r²SCAN run on Ca2Rh3Al9 [Cmcm] finished: heat of formation = -0.8 eV per atom
r²SCAN run on orthorhombic Ti5NbRu6 [Immm] finished: heat of formation = -0.7 eV per atom
r²SCAN run on Ca2AuZn2P3 [P63/mmc] finished: heat of formation = -0.9 eV per atom
r²SCAN run on FrRa2Zn2F9 [R3m] finished: heat of formation = -3.3 eV per atom